Simulation summary

cubic double perovskite GaSr2SbO6 by DFT (PBEsol) => modulus of rigidity (Hill average) 97.27 GPa, isotropic Young's modulus in the Voigt–Reuss–Hill (VRH) scheme 243.5 GPa, C11 278.1 GPa, C12 106.2 GPa, C44 105.7 GPa
Zr2SrPbO6 in P4/mmm by DFT (PBEsol) (remark: doubtful: it includes the strain energy of another functional's geometry) => E_f -2.94 eV per atom
Mo4N3 in I4/mmm by DFT-LDA => DOS near EF (about ±0.2 eV) 0.862 states/eV per atom
Mg3CTe in Pm-3m by DFT (PBEsol) => theoretical bandgap 0.73 eV
AgMo in Pm-3m by DFT (PBE) => E_f 0.94 eV per atom
PtIr3Cu6 in P-6m2, under 2 GPa by SevenNet-0 (machine-learned potential) => mean atomic volume 13.4 Å³/atom
Cd2ZnSSe2 in I-4m2 by r2SCAN meta-GGA => orientationally averaged effective hole mass (harmonic average) 0.284 m₀
Pb2KPCl2 in P-6m2 by DFT (PBEsol) (remark: doubtful: the gap is so narrow that the bands may be inverted) => me* 0.57 m₀
ZnGeO2 in Cmc21 by MACE-MPA-0 (machine-learned potential) => mean atomic volume 12.8 Å³/atom
Cd2SnS3 in I4/mmm by PET-OMAD-S (machine-learned potential) => mean atomic volume 20.9 Å³/atom
VHf3O8 in C2/m, +3% axial strain along [010] at fixed cross-section by DFT (PBEsol) => maximum local spin moment 0.815 Bohr magnetons, uniaxial tensile stress (negative in compression) 11.93 GPa
ZnPbSeTe in R3m, lattice fixed to that of CaZnSeTe by DFT (PBEsol) => theoretical bandgap 0.00 eV
Zn2CaNSb in Pmmm, under 1.5 GPa by revTPSS => DOS near EF (about ±0.2 eV) 0.279 states/eV per atom
CdSnS2 in P4mm by vdW-DF-cx (remark: doubtful) => DOS near EF (about ±0.2 eV) 0.193 states/eV per atom
GeNb3C3Sn in P3m1 by r2SCAN meta-GGA => DOS near EF (about ±0.2 eV) 0.443 states/eV per atom
ordered Ta0.75Nb0.25C in C2/m, +2% biaxial strain parallel to (001) by PET-OMAD-S (machine-learned potential) => mean atomic volume 11.2 Å³/atom